{"formula": "Al3Sc", "sg": "Pm-3m", "case": "L12 structure, in uniaxial strain normal to (100), lateral lattice held", "xc": "r2SCAN", "remark": "past the first instability in r2SCAN", "stiffness of the softest long-wavelength acoustic mode at a tensile strain of 15% [GPa]": -1.9, "stiffness of the softest long-wavelength acoustic mode at a tensile strain of 24% [GPa]": 5.1}
{"formula": "Si2N2O", "sg": "Cmc21", "case": "sinoite structure, axes c < b < a, in shear on (001) along [010], other stresses relaxed", "xc": "r2SCAN", "minimum acoustic wave modulus ρv_min² (21% shear strain) [GPa]": 33.0}
{"formula": "zirconium nitride (ZrN)", "sg": "Fm-3m", "case": "(111) biaxial tension, equal in-plane strains, zero out-of-plane normal stress", "xc": "r2SCAN", "remark": "past the first instability in r2SCAN", "effective elastic constant of the slowest sound wave at a biaxial strain of 12% [GPa]": 45.9, "effective elastic constant of the slowest sound wave at a biaxial strain of 14% [GPa]": 25.9, "effective elastic constant of the slowest sound wave at a biaxial strain of 16% [GPa]": 8.1}
{"formula": "titanium dioxide (TiO2)", "sg": "I4_1/amd", "case": "anatase, tension in the [001] direction, remaining stresses allowed to relax", "xc": "r2SCAN", "remark": "past the first instability in r2SCAN", "stiffness of the softest long-wavelength acoustic mode at a tensile strain of 17.5% [GPa]": -68.3, "stiffness of the softest long-wavelength acoustic mode at a tensile strain of 20% [GPa]": -334.4}